## P-3m1 Ge2Sb2Te5(0001) on Fm-3m SrO(100)
r2SCAN+rVV10 with HSE06 band edges results
valence band discontinuity ΔEv (positive if higher in Ge₂Sb₂Te₅): 0.76 eV
conduction band discontinuity ΔEc (positive if higher in Ge₂Sb₂Te₅): -3.69 eV

## interfacial Al occupying the Si site in the C54-TiSi₂(311)/Si(111) contact, 1.3×10¹⁴ cm⁻²
HSE06 results
remark: an idealized interface; the same calculation in r2SCAN failed its lab check
ΔφBn, doped minus clean interface: 0.14 eV

## bismuth selenide/antimonene vdW heterojunction
r2SCAN+rVV10 with HSE06 band edges results
remark: unreliable, as it has next to no gap; this method failed a lab check: barrier for holes
valence band discontinuity ΔEv (positive if higher in antimonene): 1.280 eV

## orthorhombic potassium niobate (010)/tetragonal copper(I) sulfide (100) heterostructure
r2SCAN+rVV10 with HSE06 band edges results
valence band discontinuity ΔEv (positive if higher in KNbO₃): -2.38 eV
conduction band discontinuity ΔEc (positive if higher in KNbO₃): -0.41 eV

## trigonal silica (101̄0) grown on tetragonal titanium aluminide (101)
r2SCAN+rVV10 results
remark: an idealized interface; this method failed its lab check
inverse interface capacitance (electronic and ionic response): -1.8 m²/F
ΔEOT (relaxed ions): -0.6 Å

## amorphous hafnium silicate covered by crystalline HfMoC₂, with 2 interfacial O atoms per nm²
r²SCAN results
remark: a learned potential made the glass
work function of the separated electrode: 5.121 eV
unrelaxed W_sep: 2.173 J/m²

## α-Ga₂O₃ (112̄0) covered by Ca₂In
r²SCAN results
interfacial energy γ: -4.48 J/m²

## calcium oxide (001) with a tin (100) overlayer
r2SCAN+rVV10 results
remark: this method failed a lab check: a work of adhesion's change between two substrates
interfacial work of separation: 0.64 J/m²
adhesion energy Wad (capped at twice the metal's surface energy): 0.64 J/m²
θc: 85 deg